Computed values

a mean-field microkinetic model on RPBE//rev-vdW-DF2 (worse than guessing on published processes) predicts that thermal ALD of Ir on Ir(100) using Ir(C₂H₄)₂(acac) and H₂O (doses: 10 Pa for 2 s then 100 Pa for 10 s, with 5 s purges, acac: acetylacetonate) (remark: this model missed its lab check; the precursor already loosens a ligand as it lands; the model has no sink for the precursor's carbon, so any that stays limits growth; no sign that the precursor is stable) has a highest temperature of the ALD window (scanned from 50 to 400 °C) of 400 °C.